Computed values

r2SCAN meta-GGA predicts that trigonal C$_2$TaTi$_3$Tl$_2$ (P3m1) has an electronic DOS in a window of about ±0.2 eV centered on the Fermi energy of 0.365 states/eV per atom.

rVV10 gives cubic Laves phase Ni$_2$Np an E$_{form}$ of -0.27 eV/atom.

SCAN predicts that KCdCrBr6 (P312) (-1% biaxial strain in the (0001) plane) has a maximum spin magnetic moment on a single atom of 2.960 μ_B.

MS-PBEl predicts that Cs2ScI5 (P4/mmm) (-0.75% uniaxial strain along [001]) has a volume per atom of 56.0 Å^3/atom.

rev-vdW-DF2 predicts that trigonal I$_2$SeSr$_2$ (P$\bar{3}$m1) has a bulk modulus B$_0$ of 18 GPa.

HSE06 hybrid DFT predicts that trigonal Fe$_2$Mn$_3$Pt (P3m1) (remark: not the ground state; doubtful: it includes the strain energy of another functional's geometry) has an E$_{form}$ of 0.04 eV/atom.

r²SCAN+rVV10 gives orthorhombic Pt$_2$TaW$_3$ (Cmmm) an electronic DOS in a window of about ±0.2 eV centered on the Fermi energy of 0.511 states/eV per atom.

r2SCAN meta-GGA predicts that monoclinic ordered Sc$_{0.75}$In$_{0.25}$N (C2/c) (-1.5% isotropic strain within the (001) plane) has a conduction-band effective mass of 0.43 mₑ.

HSE06 hybrid DFT gives In2Ga2AsSb3 (R-3m) (-2.25% uniaxial strain along [0001], other dimensions held) a theoretical bandgap of 0.00 eV.

HSE06 hybrid DFT gives monoclinic NiSi$_4$TiW$_2$ (Pm) (+1.2% axial strain in the [010] direction) a theoretical bandgap of 0.00 eV.

HISS predicts that monoclinic HfSe$_2$SnTe$_2$ (Cm) (same cell size and shape as HfTiSe$_2$Te$_2$) has a theoretical bandgap of 0.00 eV.

PET-OMat-S+D3(BJ) (machine-learned potential) predicts that rhombohedral C$_4$Cl$_3$CoO$_4$Sn (R3) has a volume per atom of 20.2 Å^3/atom.